{"compound": "ScPdCuZn", "space_group": "F-43m", "method": "DFT-PBEsol", "cell volume per atom [A^3/atom]": 14.9}
{"compound": "KGeO6I", "space_group": "P312", "system": "+1.2% uniaxial strain along [1-100]", "method": "OFR2", "cell volume per atom [A^3/atom]": 14.7}
{"compound": "Ba3As2P4N8O6", "space_group": "P-1, #2", "method": "DFT-PBEsol", "cell volume per atom [A^3/atom]": 13.5}
{"compound": "InGa5BAs7", "space_group": "R3m, #160", "system": "+1.5% uniaxial strain parallel to [0001]", "method": "DFT-r2SCAN", "cell volume per atom [A^3/atom]": 22.5}
{"compound": "TiAl2Si", "space_group": "Cmcm, #63", "method": "SCAN", "cell volume per atom [A^3/atom]": 15.2}
{"compound": "Ba2Rh2Zn", "space_group": "R-3m", "system": "-0.8% biaxial strain in the (0001) plane", "method": "DFT-r2SCAN", "cell volume per atom [A^3/atom]": 32.7}
{"compound": "Nb2Ti2GeSi", "space_group": "P4mm", "method": "optB86b-vdW", "cell volume per atom [A^3/atom]": 16.0}
{"compound": "BaAuPb3", "space_group": "I4mm, #107", "method": "DFT-r2SCAN", "cell volume per atom [A^3/atom]": 31.9}
{"compound": "ordered MgTe0.25Se0.75", "space_group": "Pm-3m, #221", "system": "+2% (111) biaxial strain", "method": "PET-OMat-S (machine-learned potential)", "cell volume per atom [A^3/atom]": 23.1}
{"compound": "YScCu2O2S2", "space_group": "P4mm, #99", "method": "DFT-PBEsol", "cell volume per atom [A^3/atom]": 13.9}
{"compound": "Cd4STe3", "space_group": "Amm2", "method": "PET-OMAD-S (machine-learned potential)", "cell volume per atom [A^3/atom]": 31.7}
{"compound": "CdGaAsS", "space_group": "R3m, #160", "method": "WC", "cell volume per atom [A^3/atom]": 24.0}